Calculated properties

Calculations on Sillén-type BaBiO2Br (#63) with the Bethe-Salpeter equation (on r²SCAN's bands) yield a Bethe-Salpeter binding energy E_b of the first singlet exciton of 0.750 eV, an energy offset ΔE of the lowest optically bright exciton from the lowest singlet state of 384 meV, a total oscillator strength per unit volume of the lowest-energy bright exciton of 1.23 per nm³, a lowest bright exciton oscillator strength for optimally polarised light of 3.7 per nm³ and a singlet–triplet energy gap ΔE_ST of 203.6 meV.
Calculations on KGa2I2Br5 (#1) with r²SCAN+rVV10 yield a density of 3.94 g cm⁻³, an energy relative to competing phases of 16 meV per atom and a cohesive energy E_c of 2.79 eV/atom.
With r²SCAN, we obtain for KNa2Cu3Sb2 (R-3m) a volume of 23.9 A^3/atom.
With r²SCAN, we obtain for ScCr3Se4S2 (#2) a m_e* of 0.38 m0.
With r²SCAN, we obtain for SrCu2Ga (#166) a calculated E_gap of 0.00 eV.
With r²SCAN, we obtain for ScNb3O6 (#182) an E_form of -2.95 eV/atom.
With GGA-PBEsol, we obtain for TiGeO4 (#13) a static dielectric constant of 34.8.
Calculations on Li2PdH (R-3m) with phonons alone in r²SCAN, at 300 K yield an electronic mean free path ℓ at T = 300 K calculated with r²SCAN of 36.7 nm.
Calculations on Li2PdSb (F-43m) with r²SCAN yield an E_form of -0.70 eV/atom.
With the Bethe-Salpeter equation for an X-ray absorption spectrum (on r²SCAN's bands), we obtain for HOF (P212121) a σ_abs at the first O K-edge XAS peak (BSE) of 7.198 Mb.
Calculations on Y2RuAl (#225) with a learned potential, quasi-harmonic to first order, on a structure that the potential relaxed and DFT didn't yield an α_c (300 K, MLIP) of 9.1 ×10⁻⁶ K⁻¹.
With r²SCAN, we obtain for Na2AlGe (#129) an E_form of -0.17 eV/atom.